Simulation summary

formula & functional & shortest interatomic distance to Mo at the top of the lowest hopping barrier [Å] & adatom height at the transition state of the easiest hop, relative to the clean surface's outermost atom [Å] & Bader charge at the saddle point of the lowest-barrier hop [e] & absolute Hirshfeld spin moment of the adatom at the saddle point of the easiest hop [μ_B] \\
\hline
isolated Ni adatom on Mo(110) under 3% biaxial compressive strain & r2SCAN+rVV10 & 2.33 & 1.86 & -0.32 & 0.00 \\